MgSc₄C₂S (P-6m2), (11-20) face, 5.0 Å thick film
functional: HSE
remark: doubtful: it includes the strain energy of another functional's geometry
surface energy per unit area: 1.64 J/m^2